HSE06 on r²SCAN geometries gives a Ga atom (bonded to 4 O; 3.97 Å from the defect) at an O vacancy holding one H (charge +1; as H on metal; the missing O was bonded to 3 Ga and 1 Zn; nearest metals Ga at 1.7 Å, Ga at 2.1 Å, Ga at 2.3 Å, Zn at 2.8 Å and Ga at 3.5 Å) in a-Ga-Zn-O (cation ratio Ga:Zn = 5:1) (remark: such values missed their lab check; a learned potential made the glass) a ⁷¹Ga quadrupole coupling constant (C_Q) of 21.9 MHz.
HSE06 on r²SCAN geometries gives a Ga atom (neighbours O at 1.89, 1.91, 1.91, 1.96 and 2.05 Å; nearest metal Ga at 2.86 Å; 2.16 Å from the defect) at an O vacancy (charge +2; the missing O was bonded to 4 Ga; nearest metals Ga at 2.1 Å, Ga at 2.2 Å, Ga at 2.3 Å, Ga at 2.5 Å and Ga at 3.4 Å) in amorphous-phase Ga2O3 (remark: such values missed their lab check; a learned potential made the glass) a ⁷¹Ga quadrupole coupling constant (C_Q) of 15.2 MHz and a η (EFG) of 0.51.